Task: estimate the CAM-B3LYP result for Te-site Ir (6-fold site) in O₉Te₄ (R3̄, no. 148) (1 out of 16).
Answer: calculated E_LUMO − E_HOMO 4.903 eV, total magnetization of the cell 3 μ_B and largest local magnetic moment (spin contribution) 1.365 μ_B

Q: What does vdW-DF give for Ge5Si (P21)?
A: The calculated E_LUMO − E_HOMO is 0.181 eV.

Task: estimate the HSE result for a neutral Se monovacancy (site 3 of 8) in ordered Sn₀.₅Ge₀.₅Se (Cm, no. 8) (48 atoms per supercell).
Answer: calculated E_LUMO − E_HOMO 0.000 eV

Q: What does HSE give for Se-site Bi (site 2 of 3) in Cd₃SSe₃Zn (P3m1, no. 156) (1 out of 12)?
A: The calculated E_LUMO − E_HOMO is 0.000 eV.

Q: What does r²SCAN give for Sb-site P (site 3 of 4) in Al₄AsGaSb₄ (R3m, no. 160) (1 out of 28)?
A: The calculated E_LUMO − E_HOMO is 0.114 eV.

Task: estimate the GGA-PBEsol result for Mg-site Mo in MgO₃V (Cmcm, no. 63) (16.7% Mo-doped).
Answer: calculated E_LUMO − E_HOMO 0.460 eV

Task: estimate the r²SCAN result for a neutral Al-on-As antisite defect (site 4 of 6) in ordered AlAs₀.₇₅Sb₀.₂₅ (P3m1, no. 156) (64 atoms per supercell).
Answer: calculated E_LUMO − E_HOMO 0.000 eV

Q: What does HSE give for As-site Si (site 2 of 6) in As₆GaIn₆P (Cm, no. 8) (1 out of 18)?
A: The calculated E_LUMO − E_HOMO is 0.000 eV.

Q: What does LDA give for Hg-site In (site 4 of 4) in Hg₄Te₇Zn₃ (Cm, no. 8) (1 out of 12)?
A: The calculated E_LUMO − E_HOMO is 0.000 eV.

Q: What does HSEsol give for a neutral O monovacancy (site 3 of 4) in CaCuO₈W₂ (P1̄, no. 2) (36 atoms per supercell)?
A: The calculated E_LUMO − E_HOMO is 1.492 eV, the total magnetization of the cell is 1 μ_B and the largest local magnetic moment (spin contribution) is 0.749 μ_B.

Task: estimate the HSE result for MgCu2SnSe4 (I-4).
Answer: calculated E_LUMO − E_HOMO 1.096 eV

Task: estimate the CAM-B3LYP result for CuO₃Si (Pmma, no. 51) (remark: not the ground state).
Answer: calculated E_LUMO − E_HOMO 6.973 eV and largest local magnetic moment (spin contribution) 0.754 μ_B

Task: estimate the LDA result for the neutral Sn self-interstitial in Pb₃S₄Sn (R3̄m, no. 166) (32 atoms per supercell).
Answer: calculated E_LUMO − E_HOMO 0.000 eV

Task: estimate the GGA-PBEsol result for Cu-site Ag in stannite Cu₂S₄SnZn (1 out of 10).
Answer: calculated E_LUMO − E_HOMO 0.000 eV

Q: What does PBEsol+U give for a neutral O monovacancy (2-fold site) in K₂O₄U (I4/mmm, no. 139) (35 atoms per supercell)?
A: The calculated E_LUMO − E_HOMO is 1.636 eV.

Q: What does r²SCAN+rVV10 give for Ge-site C in ordered Sn₀.₁₂₅Ge₀.₁₂₅Si₀.₇₅ (Amm2, no. 38) (1 out of 4)?
A: The calculated E_LUMO − E_HOMO is 0.000 eV.